Computed values

Compound & Space group & System & Functional & Remark & Maximum zone-center phonon frequency (no LO-TO splitting) [cm⁻¹] & experiment \\
\hline
Ca3GeO & Pm-3m & on the lattice of Ca3PbO & LDA & without LO-TO splitting & 314 & - \\
rock-salt SrS & Fm-3m & - & r2SCAN & without LO-TO splitting & 185 & zone-centre TO phonon = 185 cm⁻¹ \\